Simulation summary

Calculations on ZnxCd1−xTe (x = 0.3125)/MgTe, strained to Zn0.375Cd0.625Te (001) with HSE06 + spin-orbit coupling yield an electron barrier from the first layer into the second layer of 0.877 eV, a hole barrier from the first layer into the second layer of 0.740 eV, a computed energy gap of the first layer of 1.40 eV and a computed energy gap of the second layer of 3.02 eV.
With r2SCAN+rVV10, we obtain for NiAl(110) on AlF3(01−12) (rhombohedral trifluoride structure) (remark: this method failed a lab check: a work of adhesion's change between two substrates) a work of separation W_sep of 0.410 J/m2, an interfacial work of adhesion (bounded above by 2γ of the metal) of 0.413 J/m2 and a wetting angle of 143 °.
Calculations on C2/m Al2O3(100) on Pnma CaSnO3(010) with r2SCAN+rVV10 with HSE06 band edges yield a hole barrier from the film into the substrate of -0.107 eV and an electron barrier from the substrate into the film of 2.32 eV.
Calculations on WC-type ZrTe(10-11) on InSe(0001) (P6_3/mmc) with r2SCAN+rVV10 with HSE06 band edges (remark: this method failed a lab check: a barrier's change between two metals on one substrate) yield a Schottky barrier Φn of 0.747 eV and a Schottky barrier Φp of 0.374 eV.
Calculations on cubic YSe(100) on hexagonal InGaO3(11-20) with r2SCAN+rVV10 with HSE06 band edges (remark: this method failed a lab check: a barrier's change between two metals on one substrate) yield a Schottky barrier Φn of -0.482 eV and a Schottky barrier Φp of 3.78 eV.
With DFT-r2SCAN, we obtain for Sc5O2 (C2/c) a magnetization M of 0.00 Bohr magnetons per atom.
Calculations on hexagonal WSe2(0001)/tetragonal GeO2(100) with r2SCAN+rVV10 yield a work of separation W_sep of 0.323 J/m2, a shortest nearest-neighbor distance across the interface of 3.19 Å and an interface dipole potential step ΔV of -0.555 eV.
With r2SCAN+rVV10, we obtain for delafossite PtCoO2(0001)/tetragonal TiAl3(112) a work of separation W_sep of 6.82 J/m2, a shortest nearest-neighbor distance across the interface of 2.52 Å and a work function of the film minus that of the substrate of 1.02 eV.
With HSE06 + spin-orbit coupling, we obtain for In0.25Ga0.75As/AlAs on GaAs(110) an electron barrier from the first layer into the second layer of 0.288 eV, a hole barrier from the first layer into the second layer of 0.705 eV, a computed energy gap of the first layer of 0.976 eV and a computed energy gap of the second layer of 1.97 eV.
With r2SCAN+rVV10, we obtain for tetragonal Ba4Sb2O(001)/cubic InP(100) a work of separation W_sep of 0.887 J/m2, a shortest nearest-neighbor distance across the interface of 2.80 Å and an interface dipole potential step ΔV of -0.962 eV.
Calculations on the t-ZrO2(001)/rhombohedral BaGeF6(10-10) heterojunction with r2SCAN+rVV10 with HSE06 band edges yield a hole barrier from the film into the substrate of 2.86 eV and an electron barrier from the substrate into the film of -0.00547 eV.
With DFT-r2SCAN, we obtain for NiGe on Cd2SeTe(110) an areal energy density of the interface of 1.07 J/m2.
Calculations on an Os contact on ZnSe(110) with r2SCAN with HSE06 band edges (remark: this method failed a lab check: a barrier's change between two contacts on one III–V crystal; this method failed a lab check: a barrier's change between two nitrides or other such compounds on Si or Ge) yield a Schottky barrier Φn of 0.799 eV and a Schottky barrier Φp of 1.49 eV.
Calculations on Zn3TeS2 (Cc) with DFT-r2SCAN yield a formation energy of -0.81 eV atom⁻¹.
Calculations on cubic V3Si(100)/cubic V3Sb(100) with r2SCAN+rVV10 yield a work of separation W_sep of 5.77 J/m2, a shortest nearest-neighbor distance across the interface of 2.29 Å and a work function of the film minus that of the substrate of 0.724 eV.
Calculations on monoclinic AlWO4(20-1)/tetragonal AgInS2(101) with r2SCAN+rVV10 yield a work of separation W_sep of 0.861 J/m2, a shortest nearest-neighbor distance across the interface of 2.28 Å and an interface dipole potential step ΔV of -0.597 eV.
Calculations on SrxCa1−xSnO3 (x = 0.5)/KTaO3, strained to SrTiO3 (001) with a dielectric-dependent hybrid + spin-orbit coupling yield a hole barrier from the first layer into the second layer of -0.386 eV, a computed energy gap of the first layer of 5.00 eV and a computed energy gap of the second layer of 3.85 eV.
With r2SCAN+rVV10, we obtain for Ag(111) on Hf-ended SrHfO3(010) (orthorhombic perovskite structure) (remark: this method failed a lab check: a work of adhesion's change between two substrates) a work of separation W_sep of 0.920 J/m2, an interfacial work of adhesion (bounded above by 2γ of the metal) of 0.924 J/m2 and a wetting angle of 105 °.
With r2SCAN with HSE06 band edges, we obtain for RuO2 on InAlP2(001) (remark: this method failed a lab check: a barrier's change between two contacts on one III–V crystal; this method failed a lab check: a barrier's change between two nitrides or other such compounds on Si or Ge) a Schottky barrier Φn of 1.41 eV and a Schottky barrier Φp of 0.821 eV.
With r2SCAN+rVV10 with HSE06 band edges, we obtain for the monoclinic HfZrO4(001) [ferroelectric hafnia (100)]/NaCl-type TbN(100) heterojunction (remark: 4f levels left out) a hole barrier from the film into the substrate of -2.62 eV and an electron barrier from the substrate into the film of 2.37 eV.
With HSE06 + spin-orbit coupling, we obtain for GaP/In0.1875Al0.1875Ga0.625P, strained to GaP (001) an electron barrier from the first layer into the second layer of -0.165 eV, a hole barrier from the first layer into the second layer of 0.0151 eV, a computed energy gap of the first layer of 2.22 eV and a computed energy gap of the second layer of 2.07 eV.
With r2SCAN+rVV10, we obtain for tetragonal SrS2(100)/cubic Si(100), fit 2 a work of separation W_sep of 1.35 J/m2, a shortest nearest-neighbor distance across the interface of 2.08 Å and an interface dipole potential step ΔV of -0.754 eV.
With r2SCAN+rVV10, we obtain for cubic TmAu(100)/cubic IrP3(100) (remark: this method failed a lab check: work of separation) a work of separation W_sep of 3.83 J/m2.
Calculations on half-Heusler ThNiSn(110)/tetragonal ZnF2(110), fit 2 with r2SCAN+rVV10 yield a work of separation W_sep of 1.41 J/m2, a shortest nearest-neighbor distance across the interface of 2.26 Å and an interface dipole potential step ΔV of -1.68 eV.